Calculated properties

compound  symmetry  functional  anisotropic Migdal–Eliashberg critical temperature T<sub>c</sub> calculated with r²SCAN [K]
SSeTb<sub>2</sub>  R3m  anisotropic Eliashberg theory in r²SCAN  0.0